{"compound": "Rb₄O", "space_group": "Cmmm, orthorhombic", "method": "optB86b-vdW", "magnetic moment [Bohr magnetons per atom]": 0.0}
{"compound": "CdIn₂GeN₄", "space_group": "Cmc2₁, orthorhombic", "method": "r2SCAN", "magnetic moment [Bohr magnetons per atom]": 0.0}